Simulation summary

thermal ALD of CoSi2 on Co/Si-terminated CoSi2(110) using Co(CO)3(NO) and then SiH3N(CH3)2, doses: 10 Pa for 2 s then 100 Pa for 10 s, with 5 s purges by a mean-field microkinetic model on r2SCAN+rVV10//rev-vdW-DF2 (worse than guessing on published processes) (remark: this model missed its lab check; the model has no sink for the precursor's carbon, so any that stays limits growth; saturation is unsure, as dense layers rebuild the surface; no growth of CoSi2, with solid Si3N4 favoured; that may be false, as this functional puts deposition too far uphill; not yet steady) -> net Co deposition per ALD cycle at 400 °C 0.061 atoms/nm², net Si deposition per ALD cycle at 400 °C 0.12 atoms/nm²
thermal ALD, Co(iPr-amd)2 → Si2H6, Co on Co(0001), doses: 10 Pa for 2 s then 100 Pa for 10 s, with 5 s purges, iPr-amd: N,N'-diisopropylacetamidinate by a mean-field microkinetic model on r2SCAN+rVV10//rev-vdW-DF2 (worse than guessing on published processes) (remark: this model missed its lab check; the precursor already loosens a ligand as it lands; the model has no sink for the precursor's carbon, so any that stays limits growth; the precursor may be bound too weakly, as this method favours another spin; saturation is unsure, as dense layers rebuild the surface; no growth of Co, with solid SiC favoured; that may be false, as this functional puts deposition too far uphill) -> net Co deposition per ALD cycle at 200 °C 0.00 atoms/nm², net Co deposition per ALD cycle at 300 °C 0.00 atoms/nm², net Co deposition per ALD cycle at 400 °C 0.00 atoms/nm²